Computed values

orthorhombic NiSi (Pnma), unsupported nanowire of diameter 0.47 nm with its axis along [001], made, 8-atom Ni₄Si₄ repeat unit, axial transport at 300 K / r2SCAN (remark: not checked against measurements; magnetic here, unlike the bulk, perhaps spuriously) / ballistic conductance for a Fermi level shift of -0.2 eV 2.03 G₀ / ballistic conductance for a Fermi level shift of -0.1 eV 2.00 G₀ / ballistic conductance for a Fermi level shift of +0.1 eV 2.01 G₀ / ballistic conductance for a Fermi level shift of +0.2 eV 2.18 G₀
tetragonal CuAl₂ (I4/mcm), unsupported nanowire of diameter 0.83 nm with its axis along [001], made, 18-atom Al₁₂Cu₆ repeat unit, axial transport at 300 K / PBEsol on rescaled r²SCAN geometries (remark: not checked against measurements) / conductance in the ballistic limit 3.49 G₀ / conductance per unit cross-section in the ballistic limit 0.499 ×10¹⁵ S/m² / specific ballistic conductance (G/A) divided by its bulk value 0.436 / σ/σ_bulk in the constant relaxation time approximation with τ = τ_bulk 0.251
cubic Cu (Fm3̄m), unsupported nanowire of diameter 0.48 nm with its axis along [110], made, 4 atoms per unit cell, T = 300 K, transport along the wire axis / RPBE on rescaled r²SCAN geometries (remark: not checked against measurements) / ballistic conductance for a Fermi level shift of -0.2 eV 2.98 G₀ / ballistic conductance for a Fermi level shift of -0.1 eV 3.00 G₀ / ballistic conductance for a Fermi level shift of +0.1 eV 3.00 G₀ / ballistic conductance for a Fermi level shift of +0.2 eV 3.00 G₀
tetragonal TaP (I4₁md), unsupported nanowire of diameter 0.49 nm with its axis along [100], made, 4-atom Ta₂P₂ repeat unit, axial transport at 300 K / RPBE on rescaled r²SCAN geometries (remark: not checked against measurements) / ballistic conductance for a Fermi level shift of -0.2 eV 2.03 G₀ / ballistic conductance for a Fermi level shift of -0.1 eV 1.33 G₀ / ballistic conductance for a Fermi level shift of +0.1 eV 0.797 G₀ / ballistic conductance for a Fermi level shift of +0.2 eV 1.18 G₀
Ir (Fm-3m), free-standing 0.84 nm diameter [100] nanowire, 15 atoms per repeat, 300 K, current along the wire / PBEsol on rescaled r²SCAN geometries (remark: not checked against measurements; the relaxation wasn't fully converged; functionals differ widely on its moments) / ballistic conductance for a Fermi level shift of -0.2 eV 7.45 G₀ / ballistic conductance for a Fermi level shift of -0.1 eV 9.44 G₀ / ballistic conductance for a Fermi level shift of +0.1 eV 9.25 G₀ / ballistic conductance for a Fermi level shift of +0.2 eV 9.28 G₀
cubic Nb (Im3̄m), unsupported nanowire of diameter 0.79 nm with its axis along [100], made, 9 atoms per unit cell, T = 300 K, transport along the wire axis / RPBE on rescaled r²SCAN geometries (remark: not checked against measurements; functionals differ widely on its moments; the k-mesh may miscount a channel) / ballistic conductance for a Fermi level shift of -0.2 eV 9.12 G₀ / ballistic conductance for a Fermi level shift of -0.1 eV 11.4 G₀ / ballistic conductance for a Fermi level shift of +0.1 eV 11.2 G₀ / ballistic conductance for a Fermi level shift of +0.2 eV 11.4 G₀
Mo (Im-3m), free-standing 0.62 nm diameter [100] nanowire, 6 atoms per repeat, 300 K, current along the wire / PBEsol on rescaled r²SCAN geometries (remark: not checked against measurements; very sensitive to the Fermi level) / ballistic conductance for a Fermi level shift of -0.2 eV 7.00 G₀ / ballistic conductance for a Fermi level shift of -0.1 eV 7.08 G₀ / ballistic conductance for a Fermi level shift of +0.1 eV 3.15 G₀ / ballistic conductance for a Fermi level shift of +0.2 eV 4.17 G₀
NbAs (I41md), free-standing 0.44 nm diameter [100] nanowire, 3 atoms per repeat, as NbAs2, 300 K, current along the wire / PBEsol on rescaled r²SCAN geometries (remark: not checked against measurements; very sensitive to the Fermi level) / conductance in the ballistic limit 1.24 G₀ / conductance per unit cross-section in the ballistic limit 0.639 ×10¹⁵ S/m² / specific ballistic conductance (G/A) divided by its bulk value 11.8 / σ/σ_bulk in the constant relaxation time approximation with τ = τ_bulk 9.13 / G↑/(G↑ + G↓) in the ballistic limit (↑ = majority spin) 97 %
cubic RhAl (Pm3̄m), unsupported nanowire of diameter 0.57 nm with its axis along [110], made, 8-atom Al₄Rh₄ repeat unit, axial transport at 300 K / r2SCAN (remark: not checked against measurements) / conductance in the ballistic limit 3.73 G₀ / conductance per unit cross-section in the ballistic limit 1.15 ×10¹⁵ S/m² / specific ballistic conductance (G/A) divided by its bulk value 2.80 / σ/σ_bulk in the constant relaxation time approximation with τ = τ_bulk 2.54
orthorhombic TiSi₂ (Fddd), unsupported nanowire of diameter 0.95 nm with its axis along [100], made, a < b < c setting, 24 atoms per wire unit cell, composition Ti₈Si₁₆, T = 300 K, transport along the wire axis / RPBE on rescaled r²SCAN geometries (remark: not checked against measurements; partly reconstructed from the ideal cut; functionals differ widely on its moments; its moments gain little, and may vanish with more k-points) / ballistic conductance for a Fermi level shift of -0.2 eV 2.31 G₀ / ballistic conductance for a Fermi level shift of -0.1 eV 1.82 G₀ / ballistic conductance for a Fermi level shift of +0.1 eV 2.99 G₀ / ballistic conductance for a Fermi level shift of +0.2 eV 3.12 G₀
cubic RuAl (Pm3̄m), unsupported nanowire of diameter 1.33 nm with its axis along [111], made, 54-atom Al₂₇Ru₂₇ repeat unit, axial transport at 300 K / RPBE on rescaled r²SCAN geometries (remark: not checked against measurements; functionals differ widely on its moments; the k-mesh may miscount a channel) / ballistic conductance for a Fermi level shift of -0.2 eV 9.52 G₀ / ballistic conductance for a Fermi level shift of -0.1 eV 10.1 G₀ / ballistic conductance for a Fermi level shift of +0.1 eV 11.0 G₀ / ballistic conductance for a Fermi level shift of +0.2 eV 8.06 G₀
cubic Rh (Fm3̄m), unsupported nanowire of diameter 0.44 nm with its axis along [110], made, 3 atoms per unit cell, T = 300 K, transport along the wire axis / RPBE on rescaled r²SCAN geometries (remark: not checked against measurements; the relaxation wasn't fully converged) / ballistic conductance for a Fermi level shift of -0.2 eV 4.22 G₀ / ballistic conductance for a Fermi level shift of -0.1 eV 4.36 G₀ / ballistic conductance for a Fermi level shift of +0.1 eV 4.88 G₀ / ballistic conductance for a Fermi level shift of +0.2 eV 4.82 G₀